First-principles data

* MnY3Li4Se8 (R-3m, #166): r2SCAN volume per atom 22.2 Å³ per atom
* Ir2BaSb2 (P21/m, #11): r2SCAN ω_p 3.38 eV, RMS Fermi velocity 4.51 ×10⁵ m/s, electrical resistivity times electron MFP 21.3 ×10⁻¹⁶ Ω m², lowest Drude plasma frequency 2.19 eV, maximum Drude plasma frequency 4.31 eV, resistivity scaling figure of merit ρλ for the best axis 13.6 ×10⁻¹⁶ Ω m²
* AcRu2Si2 (I4/mmm): r2SCAN main component V_zz of the EFG tensor at Si 3.42 ×10²¹ V/m², electric field gradient asymmetry η at the silicon nucleus 0.00
* Pd4RhY5 (P4/mmm, #123): r2SCAN volume per atom 21.1 Å³ per atom